Q: What does r2SCAN meta-GGA give for Mn2Fe4MgZnN2 in I4/mmm, #139?
A: The volume is 11.7 Å³/atom.

Q: What does r2SCAN+D3(BJ)+SOC give for MgZr4Cu in P4/mmm, #123?
A: The volume is 20.8 Å³/atom.

Task: estimate the rev-vdW-DF2 result for Co_Ge in germanium disulfide in P4_2/nmc, #137 (1 in 8).
Answer: calculated gap between filled and empty levels 0.000 eV

Q: What does PET-OMat-S+D3(BJ) (machine-learned potential) give for Br_Se in cadmium selenide in Fm-3m, #225 (1 in 16)?
A: The substitution energy is -0.77 eV.